one additional O atom incorporated in an amorphous Ni$_{50}$Ta$_{50}$ matrix, in one cell, at the highest saddle of the easiest endless path, with nearby atoms Ni 1.94, Ta 1.98, Ta 2.00 Å away
functional: r²SCAN
remark: a learned potential made the glass
imaginary vibrational frequency of O in the fixed host (lowest of three modes): 264 cm⁻¹
vibrational frequency of O in the fixed host (middle of three modes): 305 cm⁻¹
vibrational frequency of O in the fixed host (highest of three modes): 686 cm⁻¹

one additional O atom incorporated in an amorphous Ru$_{80}$P$_{20}$ matrix, in one cell, at the highest saddle of the easiest endless path, with nearby atoms Ru 1.95, Ru 2.00, Ru 2.03, Ru 2.06 Å away
functional: r²SCAN
remark: a learned potential made the glass
imaginary vibrational frequency of O in the fixed host (lowest of three modes): 144 cm⁻¹
vibrational frequency of O in the fixed host (middle of three modes): 419 cm⁻¹
vibrational frequency of O in the fixed host (highest of three modes): 601 cm⁻¹